Computed values

crystal  space group  case  method  remark  result  expt.
calcium thioaluminate  Fddd  -  r2SCANh  without LO-TO splitting  highest Γ-point phonon frequency 535 cm-1  -
rock salt calcium telluride  -  -  r2SCAN+rVV10  -  Debye sound velocity 2.75 km s⁻¹; maximum speed of sound in any direction 4.71 km s⁻¹; speed of the slowest acoustic mode in its slowest direction 2.19 km s⁻¹; polycrystalline specific acoustic impedance ρv_L 18.5 MRayl; Cahill's glass limit of the phonon thermal conductivity at 300 K 0.49 W/m·K  -
Ga1 P1 Sc2  Cmcm  temperature: 300, grain: 20, mass of: Ga, mass: 209.0  Boltzmann equation in r2SCAN+rVV10, with Ga's mass set to 209  without scattering by electrons; metallic, and in good metals electrons carry most of the heat; the lattice part leaves out scattering by electrons, so may be too high  κL along b at 300 K (r2SCAN, phonon BTE, modified mass for one element) 3.96 W/m·K; c-axis lattice thermal conductivity at 300 K from the Boltzmann transport equation in r2SCAN with the atomic mass of one element altered 13.89 W/m·K; κl,avg (T = 300 K, grain size 20 nm, BTE/r2SCAN, mass of one species altered) 3.79 W/m·K  -
cadmium manganite  I41/amd  -  r²SCAN  -  mass density 5.70 g/cm^3; formation energy ΔEcp relative to the most competing phases -17 meV atom⁻¹; atomization energy per atom 4.57 eV atom⁻¹  -
monoclinic GaAlO3  C2/m  -  r²SCAN  -  me* 0.36 m_0  -
Ir3 La1  R-3m  -  optB86b-vdW  -  net spin moment 0.00 μB per atom  -
As2 In1 Ni7  I4/mmm  -  r2SCAN with the coupling to phonons  -  r2SCAN electronic specific heat coefficient γ, including any spin-orbit correction 18.50 mJ/(mol K²)  -
YAlO3  Pnma  -  r2SCAN0, of the electrons alone, at long wavelengths  -  Δn 0.024; refraction index 1.886  size of the birefringence = 0.017 (single crystal, at 589 nm), refractive index = 1.95 (298 K, Ce-activated)
La2 O5 Zn2  Pnma  -  HSE  -  atomic volume 13.9 Å^3/atom  -
wurtzite gallium antimonide  P63mc  -  r²SCAN  -  atomic volume 28.8 Å^3/atom  -
BiMnO3  Pnma  double counting: following, kelvin: 600  PBEsol+DMFT at 600 K  -  magnetic-ion character at the poorer band edge in DMFT, set to 0 if gapless or if a wide band determines the gap 0.00 %  -
P3 Sb1 Sn2 Zn2  C2  -  Boltzmann equation in r2SCAN+rVV10  -  relative coherence contribution to the lattice thermal conductivity at 300 K (BTE, r2SCAN) 0.32 %; lattice thermal conductivity anisotropy κ_max/κ_min at 300 K (dispersion-corrected r2SCAN) 1.15; κ_lat along the lowest-conductivity axis (T = 300 K, r2SCAN+rVV10) 17.34 W/m·K; mean fractional phonon linewidth ⟨Γ/ω⟩ at T = 300 K from vdW-corrected r²SCAN 0.5 %; average κL at 300 K (BTE, r2SCAN) 18.29 W/m·K  -
Ag3 Ti1  P4/nmm  -  r²SCAN  -  mass density 8.96 g/cm^3; formation energy ΔEcp relative to the most competing phases 2 meV atom⁻¹; atomization energy per atom 3.35 eV atom⁻¹; N(EF) 0.32 per eV per atom  -
Sb2AsS2  C2/m  -  r2SCAN+D4  -  G-modulus 21 GPa; modulus of elasticity 52 GPa  -
Ba2 Hf7 O16  R-3  -  HSE  -  lattice thermal conductivity (LTC) along the highest-LTC direction, HSE06-BTE, 300 K 5.89 W/m·K  -
Fe3 Sc2 Si1  P63/mmc  -  r2SCAN, with independent particles  -  film extinction coefficient at 365 nm 2.78; real part of the film's complex refractive index at 365 nm 2.24  -